Computed values

Within HSE06 hybrid DFT, CdIn2GeN4 (I-42m) is found to have a computed band-gap energy of 1.15 eV.
Ca2CuSi (No. 160) was studied in r2SCAN meta-GGA, where its computed band-gap energy equals 0.00 eV.